1. MnPtSe4 (C2/m), sheet, 1 layer: sX-LDA (remark: not the ground state) net magnetization 0.5 μ_B/atom
2. Fe-Pt-Pd compound Fe<sub>3</sub>Pt<sub>2</sub>Pd, (101) surface slab, about 10 Å thick ({301} on the underlying tetragonal axes), with Mn for the outermost Pt: DFT-PBEsol net magnetization 1.9 μ_B/atom
3. scandium manganese gallium carbide Sc<sub>2</sub>Mn<sub>2</sub>Ga<sub>2</sub>C (C2/m, monoclinic), (1 0 0) surface, 13.0 Å film: r2SCAN+rVV10 (remark: doubtful: the run may have ended in a false, metastable or unconverged electronic or spin state) net magnetization 0.9 μ_B/atom
4. BaCo6As4 (I4/mmm), (101) surface, 11.2 Å film: DFT-PBEsol net magnetization 0.1 μ_B/atom
5. barium chromium niobium oxide Ba<sub>2</sub>CrNbO<sub>6</sub> (Fm-3m, cubic): DD-r2SCANH (remark: not the ground state) net magnetization 0.3 μ_B/atom
6. Fe2Co5NiPd4 (Cm): DFT (r2SCAN) net magnetization 1.5 μ_B/atom
7. Fe-Ni-Ga compound FeNi<sub>6</sub>Ga (P4/mmm, tetragonal): SOGGA11 net magnetization 0.6 μ_B/atom
8. Ru2CoAg (P3m1), (11-20) surface, 6.7 Å film: DFT-PBEsol net magnetization 0.4 μ_B/atom
9. Zr-Nb-Mn compound ZrNb<sub>4</sub>Mn<sub>5</sub> (P4/mmm, tetragonal), (1 0 1) surface, 11.9 Å film: DFT-PBEsol net magnetization 0.3 μ_B/atom
10. Fe-Ga compound Fe<sub>5</sub>Ga (C2/m, monoclinic), (0 1 0) surface, 8.0 Å film: hybrid DFT (HSE06) net magnetization 2.4 μ_B/atom
11. Fe-Co compound Fe<sub>3</sub>Co<sub>2</sub> (I4/mmm, tetragonal), (0 0 1) surface, 14.1 Å film: BEEF-vdW net magnetization 2.3 μ_B/atom
12. CdCoOS, (100) surface slab, about 11 Å thick (on the ordered crystal's own axes), with Pb for the outermost Cd: hybrid DFT (HSE06) (remark: doubtful: the cells may differ in a second way, such as a distortion that only some of them made, so their differences needn't come from the stated change) net magnetization 0.6 μ_B/atom
13. Ru-Fe-Al compound RuFeAl<sub>2</sub> (Fm-3m, cubic): DFT-PBEsol net magnetization 0.3 μ_B/atom
14. Ru-Rh-Co compound RuRhCo (I4mm, tetragonal): hybrid DFT (HSE06) (remark: doubtful) net magnetization 1.1 μ_B/atom
15. Rh-Co-Al compound Rh<sub>5</sub>CoAl<sub>4</sub>, (110) surface slab, about 8 Å thick, with Ni for the outermost Al: DFT (r2SCAN) net magnetization 0.7 μ_B/atom
16. CoNi3 (R-3m), (11-20) surface, 3.7 Å film: hybrid DFT (HSE06) net magnetization 1.2 μ_B/atom
17. Y-Ti-Ga compound YTi<sub>2</sub>Ga<sub>2</sub> (I4/mmm, tetragonal), (1 0 0) surface, 6.0 Å film: hybrid DFT (HSE06) net magnetization 0.8 μ_B/atom
18. Ni-Fe compound NiFe, (110) surface slab, about 10 Å thick ({110} on the underlying cubic axes), with Mo for the outermost Fe: DFT (r2SCAN) (remark: doubtful) net magnetization 1.3 μ_B/atom
19. Cs4Cu3NiAs4 (P1): hybrid DFT (HSE06) net magnetization 0.1 μ_B/atom
20. MnSeTe (P3m1, trigonal), 2D sheet, 1 layer: DFT (LDA) net magnetization 0.8 μ_B/atom
21. Pt-Pd-Ni compound Pt<sub>2</sub>Pd<sub>2</sub>Ni<sub>5</sub> (C2/m, monoclinic), (1 0 0) surface, 20.8 Å film: HISS (remark: doubtful: the cells may be in different spin or electronic states, so their differences needn't come from the stated change) net magnetization 0.7 μ_B/atom
22. potassium silver vanadium selenide K<sub>2</sub>AgVSe<sub>4</sub> (Fddd, orthorhombic), (1 0 0) surface, 7.3 Å film: DFT-PBEsol net magnetization 0.1 μ_B/atom
23. W-Fe-Pt compound WFePt<sub>2</sub> (I4/mmm, tetragonal): hybrid DFT (HSE06) net magnetization 0.5 μ_B/atom
24. Fe-Pt compound FePt<sub>3</sub> (I4/mmm, tetragonal), (1 0 0) surface, 5.8 Å film: DFT-PBEsol net magnetization 1.0 μ_B/atom
25. Ba<sub>3</sub>CaSr<sub>2</sub>Fe<sub>2</sub>O<sub>12</sub> (P-4, tetragonal): MS-PBEl (remark: doubtful) net magnetization 0.4 μ_B/atom
26. Co-Ni compound CoNi<sub>5</sub> (P-6m2, hexagonal), (11-20) surface, 4.9 Å film: DFT (r2SCAN) net magnetization 1.0 μ_B/atom
27. cesium nickel bromide Cs<sub>2</sub>NiBr<sub>5</sub> (I4mm, tetragonal): r2SCAN+rVV10 net magnetization 0.1 μ_B/atom
28. thallium rhenium chloride Tl<sub>2</sub>ReCl<sub>6</sub> (Fm-3m, cubic), (1 1 1) surface, 16.9 Å film: DFT (r2SCAN) (remark: not the ground state) net magnetization 0.3 μ_B/atom
29. Pd-Ni compound PdNi, (11-20) surface slab, about 8 Å thick, with Pt for the outermost Pd: HSE03 net magnetization 0.7 μ_B/atom
30. Ir-Co-Al compound IrCo<sub>2</sub>Al (P4/mmm, tetragonal), (1 1 0) surface, 7.4 Å film: DFT-PBEsol net magnetization 0.2 μ_B/atom
31. NdBr3 (Cmcm), sheet, 1 layer: HSE03 net magnetization 0.8 μ_B/atom
32. Cs<sub>2</sub>RhF<sub>4</sub>Cl<sub>2</sub> (I4/mmm, tetragonal), (1 0 0) surface, 10.4 Å film: hybrid DFT (HSE06) net magnetization 0.1 μ_B/atom